| Compound | Symmetry | Case | Method | Remark | Interatomic distance d_Mg–C from the defect Mg, averaged over 4 adjacent C atoms [Å] |
|---|---|---|---|---|---|
| 4H-SiC | P63mc, No. 186 | defect pair of substitutional arsenic on the silicon site and substitutional magnesium on the silicon site, 4H structure, charge state -1, defect point group C1 | HSE06 at r2SCAN's lattice | the structure may be metastable in r2SCAN | 2.082 |